With DFT (r2SCAN), we obtain for SrCaLa (P-3m1) a mass per unit volume of 3.25 g/cm3 and a cohesive energy of 2.54 eV atom⁻¹.
In experiments on PbGeS3 (P21/c), the density is 5.05 g/cm³ (monoclinic). With DFT (PBE), we obtain for PbGeS3 (P21/c) a mass per unit volume of 4.20 g/cm3, an energy relative to competing phases of 8 meV atom⁻¹ and a cohesive energy of 3.61 eV atom⁻¹.